Calculated properties

formula, symmetry, method, result
Fe2SiS4, Pnma, r²SCAN, effective mass of electrons along the crystallographic b axis 0.60 mₑ; me*[001] 3.3 mₑ; electron effective mass along a 26 mₑ
HfRuIn5, P4/mmm, r²SCAN, Bader volume averaged over Hf sites 17.7 Å^3; Bader volume averaged over Ru sites 20.7 Å^3; Bader volume averaged over In sites 22.4 Å^3
tetragonal Ca2Pd3AgGe4, P-4m2, r²SCAN, 450 nm reflectance 50 %; 550 nm reflectance 67 %; 633 nm reflectance 73 %; 650 nm reflectance 74 %
triclinic Mn2FeSnO6, P1, r2SCAN+U, number of electrons in occupied 3d states per Mn atom 5.0; normalized first moment of the occupied Mn 3d projected density of states about the VBM -3.64 eV; number of electrons in occupied 3d states per Fe atom 5.7; normalized first moment of the occupied Fe 3d projected density of states about the VBM -6.86 eV; number of electrons in occupied 5s states per Sn atom 0.6; normalized first moment of the occupied Sn 5s projected density of states about the VBM -8.09 eV
Cs2KVI6, C2/m, HSE06, calculated bandgap energy 1.9 eV
rhombohedral NiMn2V3(PO4)6, R3, r2SCAN+U, in-plane (ab) electron effective mass 34 mₑ; me*[001] 21 mₑ
Ba2CaWO6, R-3, r²SCAN, formation energy from the elements -3.1 eV/atom
Y2MgRh3, P-3m1, r²SCAN, number of electrons in occupied 4d states per Y atom 2.1; band center ε_4d − EF of occupied Y states -2.54 eV; number of electrons in occupied 4d states per Rh atom 8.5; band center ε_4d − EF of occupied Rh states -2.21 eV